DFT results

According to r²SCAN+U+rVV10, C5H6N2NiO6 (No. 2) has a ⟨V_Bader⟩(Ni) of 8.8 Å^3, a ⟨V_Bader⟩(C) of 7.6 Å^3, a ⟨V_Bader⟩(O) of 15.9 Å^3, a ⟨V_Bader⟩(N) of 11.6 Å^3 and a ⟨V_Bader⟩(H) of 2.6 Å^3.
At the r²SCAN+U level, Mn(PO4)(OH) (P-1) shows a minimum H–O interatomic distance of 0.98 angstrom, a minimum P–O interatomic distance of 1.53 angstrom and a minimum Mn–O interatomic distance of 1.87 angstrom.
According to r2SCAN meta-GGA, BaNi5Ge3 (barium nickel germanide) (No. 63) has a ⟨V_Bader⟩(Ba) of 23.7 Å^3, a ⟨V_Bader⟩(Ni) of 13.3 Å^3 and a ⟨V_Bader⟩(Ge) of 16.5 Å^3.
At the r2SCAN meta-GGA level, the La-Ag-Ga compound LaAg2Ga (No. 38) shows an imaginary part of the interband dielectric function at 3 eV of 9.5 and an imaginary part of the interband dielectric function at 5 eV of 6.3.
According to r2SCAN meta-GGA, MgIn2GeN4 (I-42m) has a hole effective mass in the ab plane of 1.2 m_e and a hole effective mass along [001] of 1.2 m_e.
At the r²SCAN with spin–orbit coupling level, C3H3NO2S2 (No. 14) shows a SOC-induced valence-band spin splitting of 0.00 meV, a linear spin-splitting coefficient for holes of 0.00 eV Å, a CB spin splitting of 0.00 meV and a CB spin-splitting coefficient α of 0.00 eV Å.
At the r²SCAN shifted to the HSE06 gap level, Sr2Pd3O8 (strontium palladium oxide) (No. 12) shows a calculated absorption onset relative to the band gap of 0.19 eV, a photon energy hν at the 10 per micron onset of direct absorption of 3.18 eV, a direct optical absorption coefficient α at λ = 589 nm of 0.00 per μm and an ideal solar cell efficiency for a 0.5 μm thick absorber with direct absorption only of 7.2 %.
At the r2SCAN meta-GGA level, Cl2O11Pu2Te4 (No. 2) shows a μ0M of 0.26 T.
At the r2SCAN meta-GGA level, Ba3MgPa2O9 (P-3m1) shows an O 2p electron count per atom (filled states) of 4.9 and an occupied O 2p band centre relative to the VBM of -1.91 eV.
According to r²SCAN+rVV10, C16H14N2O5 (No. 2) has an average Bader charge of C of 0.07 e, an average Bader charge of H of 0.11 e, an average Bader charge of O of -0.64 e and an average Bader charge of N of 0.33 e.
At the r2SCAN meta-GGA level, the Ni-Ir-Sn compound NiIrSn2 (No. 51) shows a 3d-projected local density of states at the Fermi level per eV per nickel atom of 0.52, a 5d-projected local density of states at the Fermi level per eV per iridium atom of 0.54, a 5s-projected local density of states at the Fermi level per eV per tin atom of 0.054 and a 5p-projected local density of states at the Fermi level per eV per tin atom of 0.32.
At the r²SCAN+U level, V4O9 (vanadium oxide) (No. 62) shows an unscreened plasma frequency of 1.31 eV, an RMS Fermi velocity of 2.80 ×10⁵ m/s, a figure of merit ρ0λ of 80.6 ×10⁻¹⁶ Ω m², a lowest plasma frequency ωp of 0.06 eV, a largest principal plasma frequency of 2.27 eV and a figure of merit ρλ along the optimal transport axis of 26.9 ×10⁻¹⁶ Ω m².